A Si atom (in C4H13N2O3Si; bonded to H and 2 N, and to O of the surface) of the adsorbed product of the step O-SiH(NMe2)2* + O3 → O-SiH(NMe2)(NMeCH2-OOOH)* (earlier: SiH(NMe2)3 binds at O-H and loses NMe2 as HNMe2) on (101) face of alpha-cristobalite SiO2 carrying 4.9 hydroxyls per square nanometre as single silanols (coverage 0.61 per nm²) was studied in r²SCAN ΔSCF on r²SCAN+rVV10 geometries (remark: its lab check passed, but had no case like this; the product may have lower forms), where its EB(Si 2p3/2) (adsorbate-free surface E_vac = 0, calibrated to one experimental line) equals 107.45 eV, its EB(Si 2p3/2) − EB(substrate Si 2p3/2) equals -1.19 eV, its Si 2p3/2 core-level shift excluding final-state screening, relative to the same line of the substrate equals -0.89 eV and its final-state term of ΔEB(Si 2p3/2) relative to the substrate peak equals -0.30 eV.